Computed values

Si-terminated fluorite NiSi2(111) / about 10 Å of melt-quenched TaN / Si-terminated fluorite NiSi2(111) junction, lowest total energy among 3 small samples, order bottom to top, close-packed directions parallel, twinned leads
functional: DFT (r2SCAN)
remark: a learned potential made the glass
q_Bader(Ta), interlayer average: 1.77 e
q_Bader(N), interlayer average: -1.69 e